Calculated properties

unsupported ultrathin film of alpha-phase Ga2O3 (corundum, R-3c) consisting of 8 cation layers parallel to (01-12), hkl in the 5.0 × 5.0 × 13.4 Å cell setting, 1 HF/27 Å² adsorbed on each face
functional: r2SCAN+rVV10
remark: not checked against measurements; sensitive to the arrangement of H
absolute value of the vacuum-level discontinuity across the film: 0.00 eV
ionisation potential shift relative to the clean slab (measured from the bulk valence band maximum, averaged over the two faces): 1.32 eV

o-Hf0.5Zr0.5O2 (Pca2₁, polar) with 3.12% of O sites vacant and uncompensated, (111) film, -2% biaxial strain, Hf16Zr16O62 SQS cell, single domain, axis 1 = long axis, axis 3 ∥ P (fluorite reference)
functional: r2SCAN+rVV10
frozen-ion piezoelectric stress coefficient e33: 0.64 C/m2
ionic contribution to the piezoelectric coefficient e33: -3.03 C/m2
clamped-ion elastic stiffness C33: 439 GPa

gaseous Sr(allyl)⁻, singlet, anion of: (allyl)strontium
functional: ωB97X-D3(BJ)
Hirshfeld partial charge on strontium: -0.40 e
Hirshfeld partial charge on the allyl moiety: -0.60 e

bare Ru(0001), band of the rock of CH3 bonded to N (the highest in wavenumber of 3 such; one mode per cell) at the reacting site before the step NMe2* + H* → HNMe2 (earlier: HNMe2 dissociates at a bond to H), 1.0 nm² cell
functional: rev-vdW-DF2
remark: such values missed their lab check in r2SCAN+rVV10
harmonic vibrational wavenumber ν̃: 1168 1/cm

low-density amorphous structure of InGaZnO4 at 5.53 grams per cubic centimetre, O atom (bonded to 1 In and 2 Ga; 3.22 Å from the defect) at interstitial H (charge -1; as a hydroxyl; nearest metals Ga at 2.4 Å, Zn at 2.5 Å, Ga at 2.7 Å, In at 2.9 Å and Zn at 3.0 Å)
functional: DFT-r2SCAN
remark: such values missed their lab check; a learned potential made the glass; metals trap two of the electrons, and in HSE06 such forms are almost never as stable as charge +1; includes a lasting rearrangement of the glass
¹⁷O quadrupolar coupling constant C_Q: 5.88 MHz
asymmetry ηQ of the quadrupole coupling tensor: 0.44

diamond cubic Si (Fd-3m), Au on Si's site next to interstitial H, net spin 1 μB at charge +1 and 2 μB at charge 0
functional: HISS + one-dimensional multiphonon theory with HSE06 coupling
remark: the spin is unsure; from an extrapolated curve; such values missed their lab check badly, and real capture can be far faster
hole-capture cross section of the 0 charge state at room temperature, direct multiphonon process: 3.2e-15 cm²

surface reaction AlF2I_ads → AlFI_ads + F_ads on IrAl(110), Al/Ir termination
functional: r2SCAN+rVV10//rev-vdW-DF2
remark: the same calculation in rev-vdW-DF2 missed its lab check
transition-state energy relative to the gas-phase reactant: -1.69 eV

Ti-for-Al substitution at the (21-30) 180° domain wall of wurtzite-structure AlN, kinked IDB*, kink spacing 2½ cells, migrating by kink motion, charge state +1, one defect per 82 Å² of wall
functional: HSE06 on r2SCAN+rVV10 geometries
remark: not checked against measurements
energy barrier for moving the defect-free domain wall over the same wall area: 1.011 eV

surface reaction CH2OH_ads → HCHO_ads + H_ads on NiAl(110), Al/Ni termination
functional: optB88-vdW//rev-vdW-DF2
remark: not checked against measurements
ΔrE for separately adsorbed species: -0.51 eV

gas-phase dissociative ionization e⁻ + HfCp2Me → HfCpMe⁺ + Cp + 2 e⁻
functional: B2GP-PLYP-D3(BJ)//ωB97X-D3(BJ)
remark: not checked against measurements
thermodynamic threshold energy at 0 K: 10.87 eV

InAs (No. 216), O_As at the (110) APB, after shear displacement parallel to the boundary plane, starting from the ideal structure, defect charge q = +1
functional: HSE06 on r2SCAN geometries
remark: not checked against measurements; an electronic state is unsure; the reference site may not be converged; the charge may not stay on the guest; may be too low, as whole planes slid
segregation energy at the site closest to the fault plane (negative = bound): 0.368 eV
segregation energy at the lowest-energy site near the fault (negative = bound): -0.273 eV

H3O⁺-mediated Zr–O bond hydrolysis in ZrF3–OZr(OH)3 (ZrO2 cluster model) in aqueous solution, hydrolysis reaction, 3 additional explicit waters, etchant concentration 1 mol/L
functional: LC-ωPBE-D3(BJ)/SMD//B3LYP-D4
remark: this method missed its lab check; the change with temperature is unreliable; the metal has fewer neighbors than in many solids, so may react far more easily than its film; the metal may hold too few waters; ωB97M-V's barriers on metals are below measured ones; forms with a further bridge, which can be much lower, were left out
log10 of the Eyring rate constant per bond (s⁻¹) at 80 °C and 1 M etchant: 5.3
log10 of the Eyring rate constant per bond (s⁻¹) at 160 °C and 1 M etchant: 7.0

reaction Rh(acac)(CO)2* + O* → Rh(CH3C(O)CHC(CH2)O)(CO)2* + OH* on Rh(111) precovered with 5.1 O per nm², 1.57 nm² cell, acac: acetylacetonate
functional: RPBE//rev-vdW-DF2
remark: the clean surface's cell may differ in width
change in apparent activation energy relative to the clean surface, both measured from the gas phase: 1.63 eV

α-cristobalite SiO2(101) with 4.9 single Si-OH groups per nm², reaction O-BCl2* + NH3 → O-BCl(NH2)* + HCl (co-reactant's ligand exchange; following O-H* + BCl3 → O-BCl2* + HCl; the grafted B is bonded to one O of the surface), cell cross-section 1.63 nm² parallel to the surface
functional: r2SCAN+rVV10
remark: not checked against measurements
precursor-state adsorption energy before reaction (negative = bound): -1.57 eV
reaction energy from separated reactants to separated products, best site found: -0.46 eV

Os (P63/mmc), Ga on Os's site at the I2 stacking fault on (0001)
functional: DFT-r2SCAN
remark: not checked against measurements; the reference site may not be converged
segregation energy at the site closest to the fault plane (negative = bound): -0.621 eV

wurtzite ZnO containing 41.7 at.% cadmium relative to total cations, zero external stress, random alloy modelled by one Zn28Cd20O48 SQS, no domain walls
functional: r2SCAN+rVV10
remark: not checked against measurements; the gap is narrow, which makes responses unsure
piezoelectric tensor component e33: 1.49 C/m2
piezoelectric tensor component e31: -0.67 C/m2
piezoelectric tensor component e15: -0.56 C/m2
clamped-film piezoelectric coefficient e31,f: -1.66 C/m2

fluorinated α-Al2O3(0001), θ(F) = 15.3 nm⁻², ligand transfer F* + CCl4 → Cl* + CFCl3, which hands Cl to a top Al atom (originally bonded to 3 O and 3 F), simulation cell with a 1.37 nm² cross-section parallel to the surface
functional: HSE06-D3(BJ)//r2SCAN+rVV10
remark: not checked against measurements; a surface atom is also pulled from its site
ΔE from separated reactants to adsorbed products, prior to desorption: 2.14 eV

La-doped HfO2/SiO2 on Si(001), O atom (bonded to 2 Si at 1.62 to 1.65 Å with an angle of 123°; 2.2 Å into the amorphous SiO2 from the Si/SiO2 interface at the channel's lower face) in a stack
functional: r2SCAN ΔSCF on HSE06 geometries
remark: atoms' shifts narrowly missed their lab check; one small model of the interface
O 1s BE shift (vs. mean line inside the a-SiO2 on top of the channel): -0.54 eV

Pca2₁ Hf0.5Zr0.5O2 with 3.12% Y on cation sites and 1.56% H on anion sites, stress-free, Zr16Hf15YO63H SQS supercell, one configuration
functional: DFT-HSE06
remark: not checked against measurements
Hill bulk modulus, BH: 212 GPa
Hill average of the shear modulus, μH: 111 GPa

gaseous Y(vinyl)Cl2, name: dichloro(vinyl)yttrium
functional: ωB97M-V//ωB97X-D3(BJ)
energy change of the cation on relaxation from the neutral geometry (with rearrangement): -1.21 eV
change in anion energy upon geometry optimization from the neutral structure: -0.26 eV

4H-SiC, Ni at the Si position (Ni_Si), 4H polytype, charge 0, spin 1, on the hexagonal site of Si, about Cs symmetry, nucleus: C with 4 Si at 1.88 to 1.89 Å, 4.75 Å from the atom with the most spin
functional: DFT-HSE06
smallest-magnitude principal value of the ¹³C hyperfine tensor: 4.14 MHz
principal ¹³C hyperfine coupling constant of intermediate magnitude: 4.22 MHz
principal ¹³C hyperfine coupling constant of largest magnitude: 7.67 MHz
core-polarization contribution to the ¹³C isotropic hyperfine coupling constant: -1.04 MHz

the gas-phase protolysis GaF3 + CH3OH → Ga(CH3O)F2 + HF
functional: collision-limit rate theory on ωB97M-V//ωB97X-D3(BJ)
remark: this method missed its lab check on rates; no saddle was found, and the real rate may be far lower; the pair may be trapped as a complex
log10 of an upper bound on the fraction of collisions that lead to reaction at 100 °C in the high-pressure limit: -2.5
log10 of an upper bound on the fraction of collisions that lead to reaction at 200 °C in the high-pressure limit: -2.0
log10 of an upper bound on the fraction of collisions that lead to reaction at 300 °C in the high-pressure limit: -1.7
log10 of an upper bound on the fraction of collisions that lead to reaction at 400 °C in the high-pressure limit: -1.4

decomposition CH2C* → CHC* + H* over Si-terminated PtSi(011), indexed with b < a < c
functional: RPBE//rev-vdW-DF2
remark: the surface itself rearranges
activation barrier relative to the adsorbed reactant: 0.88 eV

Mo self-diffusion along the coincidence interface of Mo(110) with N-terminated wurtzite AlN(000-1), commensurate 6:5 interface supercell, rotated 19.5°, AlN strained 1.4%/-0.6%
functional: RPBE
remark: the same calculation in r2SCAN missed its lab check; an idealized interface
v_Mo migration energy, [-111] direction: 1.19 eV
v_Mo migration energy, [1-12] direction: 1.19 eV
diffusion barrier of the Mo self-interstitial along [-111]: 0.53 eV
diffusion barrier of the Mo self-interstitial along [1-12]: 0.98 eV